ωB97M-V/SMD//B3LYP-D4 with 12 explicit outer waters and a learned potential's vibrations gives the aqueous conversion of [Pd(C10H12N2O8)]²⁻ (square planar, singlet, ligand bound by 2 amine N and 2 carboxyl O) to [Pd(C10H12N2O8)(H2O)]²⁻ (square planar, singlet, ligand bound by 2 amine N and 1 carboxyl O) (balanced by liquid water; ligand, in any protonation state: ethylenediaminetetraacetate) (remark: not checked against measurements; unsure by about 10 kJ/mol) a standard Gibbs energy change at 25 °C of 2.0 kJ/mol. r²SCAN gives an H atom (neighbours Ga at 1.68 Å (which has 3 O), Ga at 1.98 Å (3 O); nearest O at 2.64 and 2.79 Å) at an O vacancy holding one H (charge 0; as H on metal; the missing O was bonded to 1 In and 2 Ga; nearest metals Ga at 1.8 Å, Ga at 2.2 Å, In at 2.4 Å, In at 3.2 Å and In at 3.7 Å) in amorphous InGaZnO4 (cooled at 3 K/ps) (remark: not checked against measurements; a learned potential made the glass; it may ionize in a larger cell; this form is never the stable one in HSE06) an isotropic ¹H hyperfine coupling of 9.6 MHz, a principal ¹H hyperfine value (smallest in size) of 8.4 MHz, a principal ¹H hyperfine value (middle in size) of 8.7 MHz and a principal ¹H hyperfine value (largest in size) of 11.8 MHz. rev-vdW-DF2//r2SCAN+rVV10 gives the reaction SiH3(NiPr2) → SiH3* + NiPr2* (dissociative adsorption) on clean (110) surface of GaAs (1.35 nm² cell) (remark: r2SCAN+rVV10 missed its lab check on barriers; a higher saddle may lie on the way) an activation barrier (from the adsorbed state) of 1.44 eV, a transition-state energy (relative to the separated reactants) of 0.73 eV, a reverse barrier of 0.94 eV and an overall barrier (largest rise from any state to a later one) of 1.44 eV. DD-PBE0 on HSE06 geometries gives vanadium (V, which isn't a vacancy) on Ga's site in β-Ga2O3 [C2/m] (charge 0, spin 1, on the Ga site with 6 O at a mean 2.00 Å, about Cs symmetry, nucleus: Ga with 4 O at 1.83 to 1.86 Å, 3.33 Å from the atom with the most spin, mean of 2 alike) (remark: the isotropic part lacks core polarization) an isotropic ⁶⁹Ga hyperfine coupling a of 18.9 MHz and an axial ⁶⁹Ga hyperfine coupling b (A∥ = a + 2b) of 1.00 MHz. DD-PBE0 on HSE06 geometries gives Ge-site Fe (FeGe) in argutite (GeO2) (charge +1, spin 3/2, about D2h symmetry, nucleus: Fe with 6 O at 1.84 to 1.88 Å, part of the defect and with the most spin) (remark: transition-metal guests' couplings missed their lab check; the orbital term is left out, and may be large) an isotropic ⁵⁷Fe hyperfine coupling a of -14.4 MHz and an axial ⁵⁷Fe hyperfine coupling b (A∥ = a + 2b) of 0.90 MHz. optB88-vdW//rev-vdW-DF2 gives CHCHCCHC on the mixed cobalt/silicon-terminated CoSi2 (110) surface (remark: the same calculation in rev-vdW-DF2 missed its lab check) a formation energy (against CH4(g) and H2(g)) of 5.47 eV. DD-r2SCAN gives the C interstitial (C_i) in monoclinic ZrO2 [P21/c] (net spin 0 μB at charge +2 and 1 μB at charge +1) (remark: one charge is never the lowest (negative U)) a mass-weighted displacement ΔQ between the charge states (+2/+1) of 2.20 amu^½ Å and a largest displacement of an atom between the charge states (+2/+1) of 0.17 Å. optB86b-vdW on r2SCAN geometries predicts that Al-site Sc (ScAl) in Ni2Al3 [P-3m1] (the lowest of the inequivalent sites) (remark: not checked against measurements) has a solution energy (against bulk Sc and bulk Al) of 0.62 eV. DD-PBE0 on r2SCAN+rVV10 geometries gives Sr5Zr4O13 [Cmc21] a calculated band gap of 5.84 eV. r²SCAN predicts that an ordered substitutional alloy with Pt occupying 1/16 of the Mo sites in Mo [Im-3m] (neutral Mo15Pt cell of symmetry Pm-3m, in tension along [100], other stresses relaxed) has a strain energy (at 12.5% tensile strain) of 174.1 meV/atom and a strain energy (at 15% tensile strain) of 222.7 meV/atom. rev-vdW-DF2 predicts that the dissociation of adsorbed CH2CHCH into adsorbed CH2CHC and H on Pt(111) (remark: this method missed its lab check) has an activation barrier from the adsorbed reactant of 0.48 eV. optB88-vdW//rev-vdW-DF2 gives the surface reaction HCOOH_ads → COOH_ads + H_ads on Rh(211) with 2.8 × 10¹⁴ cm⁻² of preadsorbed CH2CHCH2 (1.07 nm² cell) (remark: the same calculation in rev-vdW-DF2 missed its lab check on clean surfaces' barriers; the layer rearranges into a higher form than its reference, and a lower one may exist; any barrier to entering the layer is left out) an energy of the transition state relative to the gas-phase reactant of -0.30 eV.